tin platinum sulfide SnPt3S8 (P-3m1); rVV10; elastic stiffness c33: 34.50 GPa; elastic stiffness c44: 17.60 GPa; Poisson's ratio (Hill): 0.248
intermetallic Pt2CoAl (P4/mmm); HSE12; incompressibility: 205 GPa
nickel tin nitride Ni3SnN (Pm-3m), +3% biaxial strain in the (111) plane; BLYP; cell volume per atom: 12.9 Å^3/atom
BAl4As4Sb (I-4m2), +4.5% shear strain between [100] and [001]; PET-OMAD-S+D3(BJ) (machine-learned potential); strain energy: 6.144 meV atom⁻¹; tangential stress: 2.043 GPa
zirconium aluminum carbide Zr2AlC (R-3m); PBEsol; electrical resistivity at 300 K: 20.9 μΩ cm
YBi3Se4F4 (P3m1); rVV10; formation energy from the elements: -1.73 eV per atom
full-Heusler MnCo2Al; vdW-DF-C09 (remark: doubtful: the average over energy may be far from the value at the Fermi level itself, and can even change the other way); density of states N(E) averaged over approximately E_F ± 0.2 eV: 0.529 states/eV per atom
magnesium gallium germanide MgGa2Ge (P4/mmm); MS-B86bl; density of states N(E) averaged over approximately E_F ± 0.2 eV: 0.418 states/eV per atom